T-phase (P42/nmc) HfO2 (112) film with 4 layers of metal ions and vacuum on both sides, indexed on a 3.6 × 3.6 × 5.2 Å cell, bare
functional: one-shot HSE06 on r2SCAN+rVV10 orbitals and geometries
remark: not checked against measurements; the film left that phase as it relaxed, and what it became depends on the search; the k-mesh can miss a band edge
energy from the valence band maximum to the vacuum level (average of both surfaces): 6.43 eV
Eea averaged over the two sides: 1.30 eV
calculated VBM–CBM gap (counting any surface states): 5.14 eV